{"formula": "orthorhombic HfNb₃O₈", "sg": "Immm", "case": "at 6 GPa", "xc": "DFT-r2SCAN", "atomic volume [Å3/atom]": 11.7}